Computed values

Task: estimate the PBEsol ΔSCF on r2SCAN+rVV10 geometries result for a surface Ge atom (bonded to 4 Ge, and to Ru of the adsorbate; 1.9 Å below the adsorbate-free surface's top heavy atom) beside intact adsorbed Ru(EtCp)2 on bare Ge(100), with buckled dimers (p(2×2)) (coverage 0.78 per nm²) (remark: its lab check passed, but had no case like this; partly dissociated, with a bond stretched by over 18%; a 3p hole stands in for the 3d one).
Answer: Ge 3d5/2 binding energy (referenced to the vacuum level of the adsorbate-free surface, calibrated to one measured line) 33.89 eV and Ge 3d5/2 BE shift from the substrate signal 0.07 eV

Q: What does PBEsol ΔSCF on r2SCAN+rVV10 geometries give for a surface Ge atom (bonded to 2 Si and Ge, and to Si of the adsorbate; 0.5 Å below the adsorbate-free surface's top heavy atom) beside reacted Si2Cl6 (split into Cl5Si2 (on Ge) and Cl (on Si)) on p(2×2) asymmetric-dimer phase of clean Si₀.₅Ge₀.₅(100) (coverage = 0.82/nm2) (remark: its lab check passed, but had no case like this; one random arrangement of the alloy; a 3p hole stands in for the 3d one; other products may be lower)?
A: The Ge 3d5/2 binding energy (referenced to the vacuum level of the adsorbate-free surface, calibrated to one measured line) is 34.16 eV and the Ge 3d5/2 BE shift from the substrate signal is 0.23 eV.